- CaLaPt2Ni6B2 (P6/mmm): r2SCAN DOS near EF (about ±0.4 eV) 0.422 states/eV per atom
- Na2MgSnSSe3 (Cm, #8): PET-OMAD-S (machine-learned potential) (remark: without LO-TO splitting) ω_max(Γ) 323 cm^-1